First-principles data

(110)-oriented zinc-blende InN surface, 5.3 Å film
functional: revPBE+D3(BJ)
E_vac − E_CBM: 4.36 eV
experimental value: InN (P63mc): electron affinity = 5.8 eV

(10-10)-oriented 4H-SiC surface in #186, 5.4 Å film, hydrogen-capped
functional: DFT-LDA
E_vac − E_CBM: 1.87 eV

Sc2Te3 in R-3m, sheet, 3 layers
functional: PBE+D3(BJ)
E_vac − E_CBM: 4.88 eV

zinc-blende GaSb in F-43m, (110) surface, 4.3 Å film
functional: DFT-LDA
E_vac − E_CBM: 3.92 eV
experimental value: electron affinity = 4.06 eV (single crystal, (110) face, photoelectric threshold minus gap)

(001)-oriented ordered Si0.5Ge0.5 surface in #51, 5.6 Å film, hydrogen-capped
functional: vdW-DF2
E_vac − E_CBM: 3.54 eV

rock-salt MgSe in Fm-3m, (001) surface, 10.9 Å film
functional: DFT (r2SCAN)
E_vac − E_CBM: 2.97 eV

(110)-oriented B3 BeTe surface, 13.9 Å film
functional: DFT (PBE)
E_vac − E_CBM: 3.71 eV

rock-salt LiCl in Fm-3m, (110) surface, 7.2 Å film
functional: DFT (PBEsol)
E_vac − E_CBM: 1.61 eV

(11-20)-oriented ordered Mg0.5Zn0.5S0.5Se0.5 surface in #156, 8.0 Å film
functional: DFT (r2SCAN)
E_vac − E_CBM: 3.18 eV

(10-10)-oriented Sc2AlN3 surface in #164, 8.1 Å film
functional: DFT (PBE)
E_vac − E_CBM: 3.12 eV

ordered AlTe0.5Se0.5 in #160, 2D slab, 4 layers
functional: PBE+D3(BJ)
remark: doubtful
E_vac − E_CBM: 4.24 eV

(110)-oriented alpha-cristobalite GaPO4 surface, 9.7 Å film
functional: DFT (PBE)
E_vac − E_CBM: 3.78 eV